{"formula": "Ca2Rh3As", "sg": "R-3m", "case": "neutral rhodium vacancy (V_Rh), supercell of 24 atoms", "xc": "SG4", "N(E) within ~0.4 eV of EF [states/eV per atom]": 0.541}
{"formula": "KTaO3", "sg": "Pm-3m", "case": "Se substituting for O, 1 in 24", "xc": "evGW@r²SCAN", "computed widest band gap in the vicinity of the Fermi level [eV]": 3.415, "computed energy of the lowest unoccupied state relative to the highest occupied state [eV]": 3.415, "measured": "KTaO3 (Pm-3m): band gap 3.5 eV (n-type)"}
{"formula": "La2Pd2Au3", "sg": "C2/m", "xc": "PET-OMAD-S (machine-learned potential)", "bulk modulus B0 [GPa]": 99}
{"formula": "CoCu3Al4", "sg": "P4/mmm", "case": "(1 1 0) surface plane, 4.1 Å slab", "xc": "HSE06", "net spin moment [μ_B/atom]": 0.16}
{"formula": "AlB2-type chromium diboride", "xc": "PBEsol+DMFT", "long-time d-shell moment in the paramagnet (maximum over sites) [Bohr magnetons]": 1.057, "largest instantaneous d-electron local moment [Bohr magnetons]": 2.148}
{"formula": "MgScPt6", "sg": "P4/mmm", "xc": "MACE-MPA-0 (machine-learned potential)", "mean atomic volume [Å³/atom]": 15.9}
{"formula": "TaMn2S6", "sg": "C2/m", "case": "neutral sulfur vacancy (V_S) (next to 3 Mn), supercell of 27 atoms", "xc": "rVV10", "N(E) within ~0.4 eV of EF [states/eV per atom]": 0.467, "spin polarisation near the Fermi level [%]": -36.76, "total magnetization of the cell [Bohr magnetons]": 15.66, "largest local magnetic moment (spin contribution) [Bohr magnetons]": 2.723}
{"formula": "Na3InCl6", "sg": "P-31c", "case": "neutral Na vacancy (site 2 of 2), 40-atom cell", "xc": "r²SCAN", "total magnetization of the cell [Bohr magnetons]": 1, "largest local magnetic moment (spin contribution) [Bohr magnetons]": 0.081}